Simulation summary

Formula & Symmetry & System & Theory & Remark & Result \\
\hline
gaseous Mo(SiH2F)F4 & - & - & ωB97X-D3(BJ) & - & net dipole moment 1.40 D \\
a-GaZnO (Ga:Zn = 1:2) & - & O atom (bonded to 4 Zn; 3.27 Å from the defect) at interstitial H (charge +1; as a hydroxyl; nearest metals Zn at 2.5 Å, Zn at 2.5 Å, Zn at 2.7 Å, Zn at 2.9 Å and Zn at 3.2 Å) & LAK on r²SCAN geometries & such values missed their lab check; a learned potential made the glass; includes a lasting rearrangement of the glass & ¹⁷O quadrupolar coupling constant C_Q 1.79 MHz \\
amorphous HfO2 with 6.7 OH per nm² & - & Hf atom (bonded to 4 F, and to 3 O of the surface) of intact adsorbed HfF4, coverage 0.84 per nm² & HSE06 ΔSCF on r²SCAN+rVV10 geometries & its lab check passed, but had no case like this; one small patch, and a learned potential made the glass; its calibration, in a metal, may not carry over; less sure for a transition metal in a compound & Hf 4f7/2 core-level binding energy (CLBE, from the surface's pre-adsorption vacuum level, aligned to one measured peak) 22.01 eV \\
the reaction Hf(CH2)* → Hf* + CH2* on Hf/N-terminated HfN(100) & - & - & harmonic transition-state theory on r²SCAN+rVV10//rev-vdW-DF2 & the same calculation in rev-vdW-DF2 missed its lab check on barriers; the program warned about an electronic state & log10 of the forward rate constant in s⁻¹ at 200 °C -8.2; log10 of the forward rate constant in s⁻¹ at 300 °C -4.5; log10 of the forward rate constant in s⁻¹ at 400 °C -2.0; common logarithm of the rate constant of the back reaction in s⁻¹ per site, at 300 °C and unit coverages 7.8 \\
amorphous Si3N4 surface with 4.3 NH2 nm⁻² and 4.3 NH nm⁻² & - & reaction N-H* + MoCl5 → N-MoCl4* + HCl at a full inhibitor layer of trichloro(propyl)silane (bound by Si(nPr)Cl3 + H* → SiC3H7Cl2* + HCl; 2.6 per nm²), surface cell area 1.16 nm² & HSE06-D3(BJ)//r²SCAN+rVV10 & not checked against measurements; from a constrained structure, not a true saddle; its edge-sharing tetrahedra may be unusually reactive; one patch of a glass that a learned potential made; the slab has a lower form & ΔE_TS (vs. separated reactants) 0.89 eV; ΔE‡ shift of the TS level by the inhibitor (inhibited − uninhibited, best site on each) 2.16 eV \\
missing O atom with S added, near the boundary of amorphous SiO2 on amorphous InGaZnO4 & - & 0.8 Å into the a-InGaZnO4 from interface 1 & TASK & one site in one model; the glass itself may hold the carrier; includes a wider rearrangement of the stack; an unsure charge correction; the same calculation in HSE06 missed its lab check & ε(+4/+2) − E_VBM, a-InGaZnO4 0.81 eV \\
α-GaN & - & interstitial Ni atom, charge +2, spin 1, about C3v symmetry, nucleus: Ga with 4 N at 1.94 to 1.99 Å, 3.79 Å from the atom with the most spin, mean of 3 alike & DD-PBE0 on HSE06 geometries & the isotropic part lacks core polarization & gallium-69 contact hyperfine constant -0.31 MHz; Ga-69 dipolar hyperfine constant A_dip (A∥ = A_iso + 2A_dip) 0.78 MHz \\
layer of (100)-oriented o-HfO2 with an amorphous SiO2 underlayer & - & O atom (bonded to 2 Si at 1.58 to 1.82 Å with an angle of 89°; 2.4 Å from the defect's centre; 2.3 Å into the amorphous SiO2 from the interface) at interstitial O (charge -2; 4.1 Å into the amorphous SiO2 from the interface) in a stack & r²SCAN ΔSCF on HSE06 geometries & atoms' shifts narrowly missed their lab check; one small model of the interface; atoms move off their sites; not converged with the cell's size & ΔBE (O 1s, same atom, with defect minus without) -3.13 eV \\
pristine p(2×2)-reconstructed Si(100) with buckled dimers & - & C atom (bonded to 3 H and O; one of 4 alike) of intact adsorbed Ti(OMe)4, surface coverage 0.85 nm⁻² & r²SCAN ΔSCF on r²SCAN+rVV10 geometries & not checked against measurements; less sure, as electrons probably drifted into a level that the hole pulls down & core-level C 1s binding-energy shift (relative to C bonded to 3 H and O in gaseous Ti(OMe)4) -0.07 eV; final-state (screening) part of the C 1s shift (relative to C bonded to 3 H and O in gaseous Ti(OMe)4) -1.61 eV \\
rutile SnO2 & P4_2/mnm & substitutional Si impurity at the Sn site, charge +1, spin 1/2, about C2v symmetry, nucleus: Sn with 6 O at 2.05 to 2.14 Å, 4.13 Å from the atom with the most spin, mean of 4 alike & DD-PBE0 on HSE06 geometries & - & local spin population from Voronoi analysis 0.000 electrons \\
the gas-phase ion-pair formation e⁻ + ReO3(NH2) → ReO2(NH2)⁺ + O⁻ + e⁻ & - & - & PBE0-D3(BJ)//ωB97X-D3(BJ) & not checked against measurements & reaction threshold energy from thermochemistry at 0 K 13.35 eV \\
trisilylamine adsorbed on Ru(0001), with a quarter layer of O in hcp hollows (2×2) & - & coverage 0.99 per nm², reacted: split into Si3NH4 (on O and Ru) and 5 × H (on Ru), 5 Si-H bonds opened & r²SCAN+rVV10 & not checked against measurements; other products may be lower & reactive chemisorption energy, gas-phase reference (negative = exothermic) -5.55 eV \\
CH2C* → CHC* + H* on the Si-terminated tetragonal MoSi2(112) surface & - & - & r²SCAN+rVV10//rev-vdW-DF2 & not checked against measurements; the surface itself rearranges & reaction energy relative to isolated adsorbed species, without coadsorbate interactions -0.16 eV \\
HCl* → Cl* + H* on C-precovered Mo(110) (5.3 C/nm²) & - & supercell area of 1.12 nm² & harmonic transition-state theory on RPBE//rev-vdW-DF2 & an adsorbed state may be short-lived; the layer has a lower arrangement that the search missed; the saddle is mainly another motion than the bond's breaking & log10 of the forward rate constant in s⁻¹ at 200 °C 12.8; log10 of the forward rate constant in s⁻¹ at 300 °C 12.8; log10 of the forward rate constant in s⁻¹ at 400 °C 12.8 \\
W(110) (clean surface) & - & HfCl4 adsorbed on a full inhibitor layer of 1-hexene (bound by BuCHCH2 → C6H11* + ½ H2; 3.4 per nm²), less one molecule per cell,, surface cell area 1.48 nm² & transition-state theory on optB88-vdW//r²SCAN+rVV10 & not checked against measurements; it binds more strongly between the inhibitors; rates may be too high at low temperature; with estimated vibrations & Arrhenius parameter E_a of molecular desorption at 250 °C 0.65 eV; decadic logarithm of the molecular desorption rate constant in s⁻¹ at 150 °C 8.7; decadic logarithm of the molecular desorption rate constant in s⁻¹ at 250 °C 10.2; decadic logarithm of the molecular desorption rate constant in s⁻¹ at 350 °C 11.2 \\
Mo(NH3)Cl5* → MoCl5* + NH3* on the Mo/N-terminated β-Mo2N(001) surface & - & - & RPBE//rev-vdW-DF2 & this method puts whole depositions too far uphill; the program warned about an electronic state & reaction energy relative to isolated adsorbed species, without coadsorbate interactions -1.72 eV \\
C & Fd-3m & substitutional S atom, ground-state configuration in each charge state & HSE & - & formation energy change ΔE_form of the defect in charge state 0 for a -1.5% hydrostatic change in cell volume 366 meV; formation energy change ΔE_form of the defect in charge state 0 for a +1.5% hydrostatic change in cell volume -358 meV; strain-induced change in formation energy of the defect in charge state 0, most favourable orientation, (001) biaxial strain of -2% 554 meV; strain-induced change in formation energy of the defect in charge state 0, most favourable orientation, (001) biaxial strain of +2% -1425 meV; formation energy at -1% strain under [110] uniaxial stress relative to the unstrained crystal, charge state 0, energetically most favourable orientation 124 meV; formation energy at +1% strain under [110] uniaxial stress relative to the unstrained crystal, charge state 0, energetically most favourable orientation -589 meV \\
hydroxyl-terminated α-Al2O3(0001) at a bridging OH coverage of 15.3 nm⁻² & - & Hf atom (in C6H17HfN2O; bonded to O and 2 N, and to 3 O of the surface) of the adsorbed product of the step O-Hf(NEtMe)3* + H2O → O-Hf(NEtMe)2(OH)* + HNEtMe (earlier: Hf(NEtMe)4 binds at O-H and loses NEtMe as HNEtMe), surface coverage 0.73 nm⁻² & HSE06 ΔSCF on r²SCAN+rVV10 geometries & its lab check passed, but had no case like this; its calibration, in a metal, may not carry over; the product may have lower forms; less sure for a transition metal in a compound & Hf 4f7/2 core-level binding energy (CLBE, from the surface's pre-adsorption vacuum level, aligned to one measured peak) 19.49 eV \\
neutral Li atom interacting with a neutral In atom in vacuum & - & state: lowest found, ratio: interaction energy / unscreened nuclear repulsion energy & scalar-relativistic r²SCAN & not checked against measurements & screening function φ(0.1 Å) 0.465; screening function φ(0.125 Å) 0.401; screening function φ(0.15 Å) 0.350; screening function φ(0.2 Å) 0.277; screening function φ(0.25 Å) 0.223; screening function φ(0.3 Å) 0.179 \\
TaB & Cmcm & r2SCAN structure, axes c < a < b & LAK & - & resistivity–mean free path product for transport along a, constant-λ approximation 19.5 ×10⁻¹⁶ Ω m²; ρλ along the b axis at constant λ 13.2 ×10⁻¹⁶ Ω m²; product of bulk resistivity and electron mean free path for current along c, with constant mean free path 13.1 ×10⁻¹⁶ Ω m²; ρλ product (constant mean free path, from the direction-averaged conductivity) 14.7 ×10⁻¹⁶ Ω m² \\
BCl3 adsorbed on the Rh (211) facet & - & - & RPBE//rev-vdW-DF2 & the same calculation in rev-vdW-DF2 missed its lab check on binding energies & harmonic Gibbs free energy of adsorption at 10 Pa and 200 °C 0.58 eV; harmonic Gibbs free energy of adsorption at 10 Pa and 300 °C 0.83 eV; harmonic Gibbs free energy of adsorption at 10 Pa and 400 °C 1.07 eV \\
AlN:B (4.17 cat%), layered hexagonal structure with the layers fixed flat & - & epitaxially strained to the (0001) plane of the wurtzite phase at -2% biaxial strain, single Al46B2N48 SQS & r²SCAN+rVV10 & not checked against measurements & cell parameter a 3.021 angstrom; unit-cell edge c 4.644 angstrom \\
Ta(C2H5)Cl4(a) → TaCl4(a) + C2H5(a) at the Al-terminated Al3Ta(110) surface & - & - & RPBE//rev-vdW-DF2 & - & E_a from the adsorbed reactant 0.52 eV \\
WSi2–TiN–WSi2 sandwich (electrodes: C11b (110), interlayer: N-terminated NaCl-structure (111), 7 atomic planes) & - & stack listed bottom to top, 3:7:3 surface unit cells, maximum strain 1%, twist between close-packed rows of successive crystals 19° then 19° & r²SCAN & an idealized interface & net Bader charge of the lower WSi2 layer normalised by area 11.0 e/nm²; net Bader charge per unit area of the TiN -22.0 e/nm²; areal net Bader charge of the upper WSi2 11.0 e/nm² \\
clean (100) facet of TiN & - & ordered monolayer of the thiol C2H6S (R-SH → RS* + ½ H2, R = ethyl) & rev-vdW-DF2 & not checked against measurements; a small difference, which magnifies errors & ΔE_rxn per additional molecule for a coverage change from 3.20 to 3.74 nm⁻² (exothermic if negative) -1.2 eV; ΔE_rxn per additional molecule for a coverage change from 3.74 to 4.48 nm⁻² (exothermic if negative) -1.3 eV \\
gas-phase unimolecular decomposition of the COF2 cation to CF2 + O⁺ & - & - & ωB97M-V//ωB97X-D3(BJ) & not checked against measurements & ΔE_diss(0 K) 7.71 eV \\
4H-SiC & - & Si vacancy, quasi-cubic (k) Si site, total magnetic moment 3 μB for q = -1 and 2 μB for q = -2, metastable configuration for q = -1 & HISS & - & generalized coordinate change ΔQ, charge states -1/-2 0.81 amu^½ Å; ΔR_max between charge states -1 and -2 0.06 angstrom \\
bixbyite In2O3 & Ia-3 & substitutional Mn impurity at the In site, charge +1, spin 3/2, on the In site with 6 O at a mean 2.18 Å, about S6 symmetry, nucleus: O with 4 In at 2.12 to 2.24 Å, 4.06 Å from the atom with the most spin, mean of 6 alike & HSE & - & ¹⁷O isotropic hyperfine coupling constant -1.02 MHz; uniaxial hyperfine constant b of the oxygen-17 nucleus (A∥ = a + 2b) -0.28 MHz; oxygen-17 quadrupole coupling constant (QCC) -1.37 MHz; quadrupolar asymmetry parameter η_Q 0.64; local spin population from Voronoi analysis 0.005 electrons; atomic p spin population ρ_p (PAW sphere) 0.004 electrons \\
CuAl2 & I4/mcm & free-standing 0.8 nm diameter [110] nanowire, 30 atoms per repeat, as Al20Cu10, 300 K, current along the wire & r²SCAN & not checked against measurements & ballistic conductance 3.92 G₀; Sharvin conductance per unit area 0.598 ×10¹⁵ S/m²; ballistic conductance per unit area relative to bulk 0.683; conductivity relative to bulk at the same constant relaxation time 0.295 \\
zinc-blende Si0.5Ge0.5 & F-43m & substitutional Cu impurity at the Si site, an ordered alloy, charge 0, spin 1/2, about Cs symmetry, nucleus: Si with 4 Ge at 2.39 to 2.41 Å, 6.04 Å from the atom with the most spin, mean of 2 alike & HSE & not the lowest state that a search found; not HSE06's ground state; probably depends on the cell's size; a mean over unlike nuclei or directions; sensitive to the k-mesh; rough, as it's sensitive to the k-mesh; the isotropic part lacks core polarization & A_iso(²⁹Si) -9.18 MHz; axial spin-dipolar term b of the ²⁹Si A-tensor (A∥ = a_iso + 2b) -3.15 MHz \\
amorphous TiO2 with 4.1 OH/nm² & - & reaction O-H* + Hf(NMe2)4 → O-Hf(NMe2)3* + HNMe2 (Hf(NMe2)4 = tetrakis(dimethylamido)hafnium) at a full inhibitor layer of bis(dimethylamino)dimethylsilane (bound by SiMe2(NMe2)2 + H* → SiC4H12N* + C2H7N; 2.0 per nm²), less one molecule per cell,, surface cell area 1.46 nm² & r²SCAN+rVV10 & not checked against measurements; an unconfirmed saddle; one patch of a glass that a learned potential made & ΔE_TS (vs. separated reactants) -1.18 eV; activation barrier from the adsorbed state 0.85 eV; ΔE‡ shift of the TS level by the inhibitor (inhibited − uninhibited, best site on each) 1.01 eV \\
an isolated pair of neutral Tc and Ba atoms & - & lowest electronic state found, relative to the separate atoms & scalar-relativistic LDA & not checked against measurements & energy relative to the separated atoms at R = 0.8 Å 647.3 eV; energy relative to the separated atoms at R = 0.9 Å 409.3 eV; energy relative to the separated atoms at R = 1 Å 260.7 eV; energy relative to the separated atoms at R = 1.1 Å 164.9 eV; energy relative to the separated atoms at R = 1.2 Å 104.7 eV; energy relative to the separated atoms at R = 1.3 Å 65.86 eV \\